DFT results

Formula  Symmetry  Functional  Result
C14H15BrN2O  P-1  r2SCAN+rVV10  occupation n_2p per N atom 3.3; centroid of the occupied N 2p PDOS (E_VBM = 0) -5.48 eV; occupation n_4p per Br atom 5.0; centroid of the occupied Br 4p PDOS (E_VBM = 0) -3.16 eV
TiRuF6  R-3  r2SCAN+U shifted to the HSE06 gap  static index of refraction (electronic only) 2.21; ε_inf 4.89; optical constant n at 589 nm 4.05; zero-frequency electronic birefringence Δn(0) 0.107; optical anisotropy Δn (589 nm) 0.447; E_onset (direct absorption, α = 1/μm) 2.07 eV
C30H24Mo4N6Ni2O14  P-1  r2SCAN+rVV10  electron effective mass 5.60 m₀
NaYI4  P2/m  r2SCAN+rVV10 shifted to the HSE06 gap  RI at 589 nm (vibration direction 39° from a) 2.06; b-axis refractive index at 589 nm 2.10; principal refractive index at 589 nm (axis inclined 39° to c) 2.13